Calculated properties

At the transition-state theory on r2SCAN+rVV10 level, the reaction P-O + NH3 → P-NH2 + H-O of one molecule with one P-O bond in borophosphosilicate glass (Si28B6P4O75, B:P:Si = 3:2:14) (for one reaction site picked to give a low-energy transition state, where O joining 1 B and 1 P at 110° is displaced from P bonded to 4 O, breaking a 1.56 Å bond) (remark: not checked against measurements; the glass is a bond-switching model; other bonds change too; the highest of 2 saddles; no tunnelling or back reaction) shows a log10 of the prefactor in s⁻¹ (including the zero-point term, 25 °C) of 15.6, a log10 of the rate constant in s⁻¹ (once the molecule is beside the bond, 400 °C) of 5.1, a log10 of the prefactor in s⁻¹ (including the zero-point term, 400 °C) of 14.3, a log10 of the rate constant in s⁻¹ (once the molecule is beside the bond, 900 °C) of 8.7 and a log10 of the prefactor in s⁻¹ (including the zero-point term, 900 °C) of 14.0.
At the transition-state theory on r2SCAN+rVV10 level, the reaction Si-C + NH3 → Si-NH2 + H-C of one molecule with one Si-C bond in a-SiC:H (42 at.% H, Si40C44H60) (attack at Si in 4-fold C coordination, breaking a typical 1.9 Å bond to C, which has 2 H and 2 Si nearest neighbors and bond angles of 106°, 108° and 109° with that bond) (remark: not checked against measurements; the glass is a bond-switching model; no tunnelling or back reaction) shows a log10 of the prefactor in s⁻¹ (including the zero-point term, 900 °C) of 12.6.
At the transition-state theory on r2SCAN+rVV10 level, the reaction Al-O + H2O → Al-OH + H-O of one molecule with one Al-O bond in glassy Al2O3 (one bond chosen as representative, 1.95 Å long, coordination 5 O at the attacked Al and 3 Al at the leaving O, angles to the bond at that O 98° and 121°) (remark: not checked against measurements; a learned potential made the glass; other bonds change too; includes the molecule's move from another atom, where it may react more easily; rough, as the saddle's unstable mode wasn't resolved; no tunnelling or back reaction) shows a log10 of the prefactor in s⁻¹ (including the zero-point term, 25 °C) of 13.5, a log10 of the prefactor in s⁻¹ (including the zero-point term, 400 °C) of 13.0 and a log10 of the prefactor in s⁻¹ (including the zero-point term, 900 °C) of 12.8.
At the transition-state theory on r2SCAN+rVV10 level, the reaction Si-C + HF → Si-F + H-C of one molecule with one Si-C bond in a-SiOC (9 at.% C, H-free, Si42C10O64 supercell) (at one 1.98 Å bond picked for a low product, with the attacked Si bonded to 3 O and 1 C, and the leaving C to 4 Si at angles of 108°, 108° and 120° to the bond) (remark: not checked against measurements; the glass is a bond-switching model; no tunnelling or back reaction) shows a log10 of the prefactor in s⁻¹ (including the zero-point term, 25 °C) of 13.1, a log10 of the rate constant in s⁻¹ (once the molecule is beside the bond, 400 °C) of -2.5, a log10 of the rate per bond in s⁻¹ (in equilibrium with the gas at 1 bar, 400 °C) of -5.2, a log10 of the prefactor in s⁻¹ (including the zero-point term, 400 °C) of 12.5, a log10 of the rate constant in s⁻¹ (once the molecule is beside the bond, 900 °C) of 3.7 and a log10 of the rate per bond in s⁻¹ (in equilibrium with the gas at 1 bar, 900 °C) of -0.6.
At the transition-state theory on r2SCAN+rVV10 level, the reaction Si-C + HF → Si-F + H-C of one molecule with one Si-C bond in amorphous SiBCN with 8% H (modelled as Si28B24N54C8H10) (at one 1.82 Å bond picked for a low transition state, with the attacked Si bonded to 3 N and 1 C, and the leaving C to 1 B and 2 Si at angles of 106° and 133° to the bond) (remark: not checked against measurements; the glass is a bond-switching model; other bonds change too; the attacked bond doesn't fully break; no tunnelling or back reaction) shows a log10 of the prefactor in s⁻¹ (including the zero-point term, 25 °C) of 13.1, a log10 of the prefactor in s⁻¹ (including the zero-point term, 400 °C) of 12.7 and a log10 of the prefactor in s⁻¹ (including the zero-point term, 900 °C) of 12.5.
According to transition-state theory on r2SCAN+rVV10, the reaction Si-H + HBr → Si-Br + H2 of one molecule with one Si-H bond in a-SiCN:H with 39 at.% H (modeled as Si36N22C28H54) (single site chosen for low TS energy, bond length: 1.5 Å, attacked Si coordination: 1 H + 1 N + 2 C, leaving H coordination: 1 Si) (remark: not checked against measurements; the glass is a bond-switching model; the highest of 2 saddles; no tunnelling or back reaction) has a log10 of the prefactor in s⁻¹ (including the zero-point term, 900 °C) of 13.6.
At the transition-state theory on r2SCAN+rVV10 level, the reaction Si-OH + NH3 → Si-NH2 + H2O of one molecule with one Si-OH bond in amorphous SiO2 with one OH group to six Si (modelled as Si36O75H6) (at one 1.61 Å bond picked as typical, with the attacked Si bonded to 4 O, and the leaving O to 1 H and 1 Si at an angle of 123° to the bond) (remark: not checked against measurements; the glass is a bond-switching model; no tunnelling or back reaction) shows a log10 of the prefactor in s⁻¹ (including the zero-point term, 25 °C) of 13.6, a log10 of the rate constant in s⁻¹ (once the molecule is beside the bond, 400 °C) of -0.6, a log10 of the rate per bond in s⁻¹ (in equilibrium with the gas at 1 bar, 400 °C) of -4.1, a log10 of the prefactor in s⁻¹ (including the zero-point term, 400 °C) of 12.6, a log10 of the rate constant in s⁻¹ (once the molecule is beside the bond, 900 °C) of 4.7 and a log10 of the rate per bond in s⁻¹ (in equilibrium with the gas at 1 bar, 900 °C) of -0.1.
According to transition-state theory on r2SCAN+rVV10, the reaction Si-CH3 + CH3OH → Si-OCH3 + CH4 of one molecule with one Si-CH3 bond in methyl-terminated OSG (SiCOH) with Me/Si ≈ 0.67 (Si27C18O45H54 cell) (single typical site: bond length 1.83 Å, Si under attack with 3 O and 1 C neighbors, departing C with 3 H and 1 Si neighbors and angles to the bond of 109°, 111° and 112°) (remark: not checked against measurements; the glass is a bond-switching model; no tunnelling or back reaction) has a log10 of the prefactor in s⁻¹ (including the zero-point term, 25 °C) of 14.4, a log10 of the rate constant in s⁻¹ (once the molecule is beside the bond, 400 °C) of -2.9, a log10 of the rate per bond in s⁻¹ (in equilibrium with the gas at 1 bar, 400 °C) of -8.5, a log10 of the prefactor in s⁻¹ (including the zero-point term, 400 °C) of 13.2, a log10 of the rate constant in s⁻¹ (once the molecule is beside the bond, 900 °C) of 3.6 and a log10 of the rate per bond in s⁻¹ (in equilibrium with the gas at 1 bar, 900 °C) of -2.9.
At the transition-state theory on r2SCAN+rVV10 level, the reaction Si-O + HF → Si-F + H-O of one molecule with one Si-O bond in organosilicate glass (SiCOH) with 25% of the bridging O atoms replaced by CH2 (Si32C16O48H32 supercell) (at one Si–O–Si linkage of 127°, 1.62 Å breaking bond selected for a low-energy saddle point, target Si bonded to 3 O and 1 C, leaving O to 2 Si) (remark: not checked against measurements; the glass is a bond-switching model; the attacked bond doesn't fully break; no tunnelling or back reaction) shows a log10 of the prefactor in s⁻¹ (including the zero-point term, 900 °C) of 12.2.
At the transition-state theory on r2SCAN+rVV10 level, the reaction Si-N + HF → Si-F + H-N of one molecule with one Si-N bond in SiOCN (amorphous, 11 at% H, model formula Si40O40N18C10H14) (at one 1.73 Å bond chosen for a low-energy saddle point, where the attacked Si has 2 O, 1 N and 1 C neighbours and the leaving N has 3 Si, its other bonds lying at 107° and 135° to this one) (remark: not checked against measurements; the glass is a bond-switching model; the highest of 2 saddles; rough, as the saddle's unstable mode wasn't resolved; the attacked bond doesn't fully break; no tunnelling or back reaction) shows a log10 of the prefactor in s⁻¹ (including the zero-point term, 900 °C) of 11.7.
According to transition-state theory on r2SCAN+rVV10, the reaction B-O + HF → B-F + H-O of one molecule with one B-O bond in BSG dielectric containing four boron atoms per 15 silicon atoms (represented by Si30B8O72) (attack on B with 3 O ligands, at one bond of length 1.37 Å selected for a low TS, leaving O attached to 1 B and 1 Si at 125° relative to the bond) (remark: not checked against measurements; the glass is a bond-switching model; the attacked bond doesn't fully break; no tunnelling or back reaction) has a log10 of the prefactor in s⁻¹ (including the zero-point term, 900 °C) of 12.1.
At the transition-state theory on r2SCAN+rVV10 level, the reaction Si-N + H2 → Si-H + H-N of one molecule with one Si-N bond in amorphous SiN:H network in which H makes up 20% of the atoms (Si44N62H26 cell) (local geometry of one site picked for a low-energy final state: 1.78 Å bond from the attacked Si (4 N ligands) to the leaving N (bound to 3 Si, angles to the bond 124° and 124°)) (remark: not checked against measurements; the glass is a bond-switching model; other bonds change too; no tunnelling or back reaction) shows a log10 of the prefactor in s⁻¹ (including the zero-point term, 900 °C) of 11.9.
At the transition-state theory on r2SCAN+rVV10 level, the reaction Si-O + H2O → Si-OH + H-O of one molecule with one Si-O bond in ordinary-density a-SiO2 constructed with a bond-switching algorithm (single reaction site picked for a low TS: breaking bond 1.63 Å, first shell of attacked Si 4 O, first shell of leaving O 2 Si, angle at leaving atom 130°) (remark: not checked against measurements; the glass is a bond-switching model; no tunnelling or back reaction) shows a log10 of the prefactor in s⁻¹ (including the zero-point term, 900 °C) of 13.3.
According to transition-state theory on r2SCAN+rVV10, the reaction Si-O + H2O → Si-OH + H-O of one molecule with one Si-O bond in glassy Zn2SiO4 (for cleavage of one typical Si–O bond of length 1.65 Å, Si center bound to 4 O, departing O bound to 1 Si and 2 Zn, angles at O of 117° and 134° to the bond) (remark: not checked against measurements; a learned potential made the glass; other bonds change too; the highest of 2 saddles; includes the molecule's move from another atom, where it may react more easily; rough, as the saddle's unstable mode wasn't resolved; no tunnelling or back reaction) has a log10 of the prefactor in s⁻¹ (including the zero-point term, 25 °C) of 12.9, a log10 of the prefactor in s⁻¹ (including the zero-point term, 400 °C) of 13.0 and a log10 of the prefactor in s⁻¹ (including the zero-point term, 900 °C) of 13.1.
According to transition-state theory on r2SCAN+rVV10, the reaction Si-O + NH3 → Si-NH2 + H-O of one molecule with one Si-O bond in carbon-doped oxide (SiCOH) with one CH3 per Si (amorphous Si22C22O33H66 model) (attack on Si bonded to 3 O and 1 C, cleaving one typical 1.63 Å bond to O that bridges 2 Si at 133°) (remark: not checked against measurements; the glass is a bond-switching model; no tunnelling or back reaction) has a log10 of the prefactor in s⁻¹ (including the zero-point term, 25 °C) of 11.6, a log10 of the rate constant in s⁻¹ (once the molecule is beside the bond, 400 °C) of -1.1, a log10 of the rate per bond in s⁻¹ (in equilibrium with the gas at 1 bar, 400 °C) of -7.0, a log10 of the prefactor in s⁻¹ (including the zero-point term, 400 °C) of 11.3, a log10 of the rate constant in s⁻¹ (once the molecule is beside the bond, 900 °C) of 4.0 and a log10 of the rate per bond in s⁻¹ (in equilibrium with the gas at 1 bar, 900 °C) of -1.8.
According to transition-state theory on r2SCAN+rVV10, the reaction Si-O + H2O → Si-OH + H-O of one molecule with one Si-O bond in amorphous SiO_x network with stoichiometry x = 1.75 (represented by Si40O70) (for one representative 1.62 Å Si–O bond, attacked Si coordinated by 4 O, leaving O by 2 Si, Si–O–Si angle 127°) (remark: not checked against measurements; the glass is a bond-switching model; no tunnelling or back reaction) has a log10 of the prefactor in s⁻¹ (including the zero-point term, 900 °C) of 11.1.
According to transition-state theory on r2SCAN+rVV10, the reaction Hf-O + HF → Hf-F + H-O of one molecule with one Hf-O bond in glassy Hf2Si2O5N2 (at one 1.89 Å bond picked as typical, with the attacked Hf bonded to 3 O and 2 N, and the leaving O to 1 Si and 1 Hf at an angle of 157° to the bond) (remark: not checked against measurements; a learned potential made the glass; the attacked bond doesn't fully break; no tunnelling or back reaction) has a log10 of the prefactor in s⁻¹ (including the zero-point term, 25 °C) of 12.2, a log10 of the prefactor in s⁻¹ (including the zero-point term, 400 °C) of 12.4 and a log10 of the prefactor in s⁻¹ (including the zero-point term, 900 °C) of 12.4.
According to transition-state theory on r2SCAN+rVV10, the reaction Ti-O + H2O → Ti-OH + H-O of one molecule with one Ti-O bond in glassy SrTiO3 (attack on Ti in one TiO5 unit, breaking a representative 1.83 Å bond to O with 2 Ti and 2 Sr neighbors at 90°, 94° and 129° to that bond) (remark: not checked against measurements; a learned potential made the glass; other bonds change too; includes the molecule's move from another atom, where it may react more easily; the attacked bond doesn't fully break; no tunnelling or back reaction) has a log10 of the prefactor in s⁻¹ (including the zero-point term, 25 °C) of 13.8, a log10 of the prefactor in s⁻¹ (including the zero-point term, 400 °C) of 13.2 and a log10 of the prefactor in s⁻¹ (including the zero-point term, 900 °C) of 13.0.
According to transition-state theory on r2SCAN+rVV10, the reaction Si-O + H2O → Si-OH + H-O of one molecule with one Si-O bond in amorphous Si4O5N2 (at one 1.61 Å bond picked as typical, with the attacked Si bonded to 3 O and 1 N, and the leaving O to 2 Si at an angle of 149° to the bond) (remark: not checked against measurements; a learned potential made the glass; no tunnelling or back reaction) has a log10 of the prefactor in s⁻¹ (including the zero-point term, 900 °C) of 12.0.
According to transition-state theory on r2SCAN+rVV10, the reaction Ge-O + H2 → Ge-H + H-O of one molecule with one Ge-O bond in glassy GeO2 (single reaction site picked for a low TS: breaking bond 1.77 Å, first shell of attacked Ge 4 O, first shell of leaving O 2 Ge, angle at leaving atom 116°) (remark: not checked against measurements; a learned potential made the glass; reducing the cations instead may be far more favourable; no tunnelling or back reaction) has a log10 of the prefactor in s⁻¹ (including the zero-point term, 900 °C) of 9.8.
According to transition-state theory on r2SCAN+rVV10, the reaction Si-H + H2O → Si-OH + H2 of one molecule with one Si-H bond in hydrogenated a-Si containing 10 atomic percent hydrogen (represented by H12Si108) (at one 1.49 Å bond picked as typical, with the attacked Si bonded to H at 1.49, H at 1.49, Si at 2.34 and Si at 2.36 Å, and the leaving H to 1 Si) (remark: not checked against measurements; a learned potential made the glass; no tunnelling or back reaction) has a log10 of the prefactor in s⁻¹ (including the zero-point term, 25 °C) of 15.1, a log10 of the rate constant in s⁻¹ (once the molecule is beside the bond, 400 °C) of 6.5, a log10 of the prefactor in s⁻¹ (including the zero-point term, 400 °C) of 13.8, a log10 of the rate constant in s⁻¹ (once the molecule is beside the bond, 900 °C) of 9.2 and a log10 of the prefactor in s⁻¹ (including the zero-point term, 900 °C) of 13.4.
According to transition-state theory on r2SCAN+rVV10, the reaction Si-O + H2O → Si-OH + H-O of one molecule with one Si-O bond in organosilicate glass (SiCOH) with one methyl group to three Si (modelled as Si30C10O55H30) (at one 1.63 Å bond picked for a low product, with the attacked Si bonded to 3 O and 1 C, and the leaving O to 2 Si at an angle of 151° to the bond) (remark: not checked against measurements; the glass is a bond-switching model; no tunnelling or back reaction) has a log10 of the prefactor in s⁻¹ (including the zero-point term, 25 °C) of 14.6, a log10 of the rate constant in s⁻¹ (once the molecule is beside the bond, 400 °C) of 6.0, a log10 of the rate per bond in s⁻¹ (in equilibrium with the gas at 1 bar, 400 °C) of -2.4, a log10 of the prefactor in s⁻¹ (including the zero-point term, 400 °C) of 13.5, a log10 of the rate constant in s⁻¹ (once the molecule is beside the bond, 900 °C) of 8.8 and a log10 of the rate per bond in s⁻¹ (in equilibrium with the gas at 1 bar, 900 °C) of 0.8.
At the transition-state theory on r2SCAN+rVV10 level, the reaction Ge-S + H2O → Ge-OH + H-S of one molecule with one Ge-S bond in glassy GeS2 (one site selected for a low-lying transition state and product, d(Ge–S) = 2.14 Å, ∠Ge–S–Ge = 100°, attacked Ge with 3 S neighbors, leaving S with 2 Ge) (remark: not checked against measurements; a learned potential made the glass; the attacked bond doesn't fully break; no tunnelling or back reaction) shows a log10 of the prefactor in s⁻¹ (including the zero-point term, 900 °C) of 13.5.
According to transition-state theory on r2SCAN+rVV10, the reaction Al-O + NH3 → Al-NH2 + H-O of one molecule with one Al-O bond in glassy Zr2Al2O7 (for cleavage of one typical Al–O bond of length 1.78 Å, Al center bound to 5 O, departing O bound to 2 Al and 1 Zr, angles at O of 95° and 136° to the bond) (remark: not checked against measurements; a learned potential made the glass; other bonds change too; the attacked bond doesn't fully break; no tunnelling or back reaction) has a log10 of the prefactor in s⁻¹ (including the zero-point term, 25 °C) of 15.5, a log10 of the prefactor in s⁻¹ (including the zero-point term, 400 °C) of 14.2 and a log10 of the prefactor in s⁻¹ (including the zero-point term, 900 °C) of 13.9.